Simulation summary

r2SCAN+rVV10 predicts that BaAu₂GeSe₂S₂ (space group C2) has an electron density of states mass of 0.38 m_e, an effective density of conduction states at 300 K of 6e+18 per cm³, a distance to the next conduction band of 1.46 eV, a hole mass of 0.53 m_e, a hole density of states mass of 0.67 m_e and an effective density of valence states at 300 K of 1.4e+19 per cm³.

r2SCAN predicts that Ba₂Au₂HgH₆ (space group C2/m) has an electron density of states mass of 1.1 m_e, an effective density of conduction states at 300 K of 2.8e+19 per cm³, a distance to the next conduction band of 1.00 eV, a hole mass of 0.68 m_e, a hole density of states mass of 2.1 m_e and an effective density of valence states at 300 K of 7.7e+19 per cm³.

r2SCAN+U gives Pb₂MnTeO₆ (space group Fm3̄m) an electron density of states mass of 0.48 m_e, an effective density of conduction states at 300 K of 8.5e+18 per cm³, a distance to the next conduction band of its spin of 0.18 eV, a hole mass of 0.83 m_e, a hole density of states mass of 2.0 m_e and an effective density of valence states at 300 K of 7.3e+19 per cm³.

r2SCAN predicts that calcium orthosilicate (space group P2₁/m) has an electron density of states mass of 0.48 m_e, an effective density of conduction states at 300 K of 8.3e+18 per cm³, a distance to the next conduction band of 0.85 eV, a hole mass of 3.0 m_e, a hole density of states mass of 5.2 m_e and an effective density of valence states at 300 K of 3e+20 per cm³.

r2SCAN+rVV10 gives Os2NBr8 (space group P-1) an electron density of states mass of 5.8 m_e, an effective density of conduction states at 300 K of 3.5e+20 per cm³, a distance to the next conduction band of its spin of 0.21 eV, a hole mass of 2.4 m_e, a hole density of states mass of 3.2 m_e and an effective density of valence states at 300 K of 1.4e+20 per cm³.

r2SCAN predicts that Nb₁₂MoO₃₃ (space group P1) has an electron density of states mass of 1.1 m_e, an effective density of conduction states at 300 K of 2.8e+19 per cm³, a distance to the next conduction band of 0.14 eV, a hole mass of 8.0 m_e, a hole density of states mass of 7.3 m_e and an effective density of valence states at 300 K of 5e+20 per cm³.

r2SCAN gives Al₄SnO₇ (space group Pmn2₁) an electron density of states mass of 0.65 m_e, an effective density of conduction states at 300 K of 1.3e+19 per cm³, a distance to the next conduction band of 0.69 eV, a hole mass of 3.3 m_e, a hole density of states mass of 3.8 m_e and an effective density of valence states at 300 K of 1.9e+20 per cm³.

r2SCAN gives CaAlPO (space group Pmc2₁) an electron density of states mass of 0.47 m_e, an effective density of conduction states at 300 K of 8.1e+18 per cm³, a distance to the next conduction band of 0.28 eV, a hole mass of 1.2 m_e, a hole density of states mass of 2.0 m_e and an effective density of valence states at 300 K of 7e+19 per cm³.

r2SCAN+U gives YCoFeO₅ (space group P2₁/c) an electron density of states mass of 12 m_e, an effective density of conduction states at 300 K of 1e+21 per cm³, a distance to the next conduction band of its spin of 0.00 eV, a hole mass of 1.4 m_e, a hole density of states mass of 2.0 m_e and an effective density of valence states at 300 K of 6.9e+19 per cm³.

r2SCAN predicts that CsNpWO₆ (space group Imma) has an electron density of states mass of 1.8 m_e, an effective density of conduction states at 300 K of 6.1e+19 per cm³, a distance to the next conduction band of its spin of 0.01 eV, a distance to the conduction bottom of the other spin of 0.40 eV, a hole mass of 2.1 m_e and a hole density of states mass of 1.2 m_e.

r2SCAN+rVV10 predicts that RbNaNpBr₆ (space group P3̄1c) has an electron density of states mass of 9.1 m_e, an effective density of conduction states at 300 K of 6.9e+20 per cm³, a distance to the next conduction band of its spin of 0.00 eV, a distance to the conduction bottom of the other spin of 0.62 eV, a hole mass of 17 m_e and a hole density of states mass of 10 m_e.

r2SCAN+rVV10 gives KTbSiS4 (space group P21) an electron density of states mass of 2.1 m_e, an effective density of conduction states at 300 K of 7.7e+19 per cm³, a distance to the next conduction band of 0.45 eV, a hole mass of 1.4 m_e, a hole density of states mass of 4.1 m_e and an effective density of valence states at 300 K of 2.1e+20 per cm³.

r2SCAN+rVV10 gives Cs3Hg2Br7 (space group Cmmm) an electron density of states mass of 0.27 m_e, an effective density of conduction states at 300 K of 3.6e+18 per cm³, a distance to the next conduction band of 1.69 eV, a hole mass of 0.94 m_e, a hole density of states mass of 3.1 m_e and an effective density of valence states at 300 K of 1.4e+20 per cm³.

r2SCAN gives Hg₂SiF₈ (space group C2/m) an electron density of states mass of 0.52 m_e, an effective density of conduction states at 300 K of 9.5e+18 per cm³, a distance to the next conduction band of 2.22 eV, a hole mass of 2.6 m_e, a hole density of states mass of 16 m_e and an effective density of valence states at 300 K of 1.7e+21 per cm³.

r2SCAN+rVV10 predicts that C₁₀H₁₆O₅ (space group P2₁) has an electron density of states mass of 14 m_e, an effective density of conduction states at 300 K of 1.3e+21 per cm³, a distance to the next conduction band of 0.00 eV, a hole mass of 19 m_e, a hole density of states mass of 12 m_e and an effective density of valence states at 300 K of 1e+21 per cm³.

r2SCAN gives Ba₃MgGe₂ (space group Ibam) an electron density of states mass of 0.38 m_e, an effective density of conduction states at 300 K of 5.8e+18 per cm³, a distance to the next conduction band of 0.23 eV, a hole mass of 0.76 m_e, a hole density of states mass of 0.84 m_e and an effective density of valence states at 300 K of 1.9e+19 per cm³.

r2SCAN predicts that Ca2LaRuO6 (space group P21/c) has an electron density of states mass of 5.7 m_e, an effective density of conduction states at 300 K of 3.4e+20 per cm³, a distance to the next conduction band of its spin of 0.00 eV, a hole mass of 6.4 m_e, a hole density of states mass of 4.9 m_e and an effective density of valence states at 300 K of 2.7e+20 per cm³.

r2SCAN predicts that Bi₂CdTcO₆ (space group R3) has an electron density of states mass of 0.86 m_e, an effective density of conduction states at 300 K of 2e+19 per cm³, a distance to the next conduction band of its spin of 0.03 eV, a hole mass of 5.1 m_e, a hole density of states mass of 5.0 m_e and an effective density of valence states at 300 K of 2.8e+20 per cm³.

r2SCAN+rVV10 predicts that C2H4LiO5P (space group P21/c) has an electron density of states mass of 8.5 m_e, an effective density of conduction states at 300 K of 6.2e+20 per cm³, a distance to the next conduction band of 0.00 eV, a hole mass of 16 m_e, a hole density of states mass of 15 m_e and an effective density of valence states at 300 K of 1.5e+21 per cm³.

r2SCAN predicts that Li₂AgGeF₈ (space group Cmmm) has an electron density of states mass of 20 m_e, an effective density of conduction states at 300 K of 2.2e+21 per cm³, a distance to the next conduction band of its spin of 3.63 eV, a hole mass of 3.7 m_e, a hole density of states mass of 15 m_e and an effective density of valence states at 300 K of 1.4e+21 per cm³.

r2SCAN gives FrCaH₃ (space group Pm3̄m) an electron density of states mass of 0.86 m_e, an effective density of conduction states at 300 K of 2e+19 per cm³, a distance to the next conduction band of 1.50 eV, a hole mass of 0.85 m_e, a hole density of states mass of 3.1 m_e and an effective density of valence states at 300 K of 1.4e+20 per cm³.

r2SCAN predicts that Rb₂Cu₂TiS₄ (space group P4₂/mcm) has an electron density of states mass of 1.2 m_e, an effective density of conduction states at 300 K of 3.1e+19 per cm³, a distance to the next conduction band of 0.00 eV, a hole mass of 1.6 m_e, a hole density of states mass of 2.0 m_e and an effective density of valence states at 300 K of 7e+19 per cm³.

r2SCAN+U gives CoCr2TiO6 (space group R3) an electron density of states mass of 12 m_e, an effective density of conduction states at 300 K of 1.1e+21 per cm³, a distance to the next conduction band of its spin of 0.00 eV, a distance to the conduction bottom of the other spin of 0.03 eV, a hole mass of 12 m_e and a hole density of states mass of 20 m_e.

r2SCAN gives ilmenite-type lithium metaarsenate (space group R3̄) an electron density of states mass of 0.56 m_e, an effective density of conduction states at 300 K of 1.1e+19 per cm³, a distance to the next conduction band of 1.88 eV, a hole mass of 5.0 m_e, a hole density of states mass of 15 m_e and an effective density of valence states at 300 K of 1.5e+21 per cm³.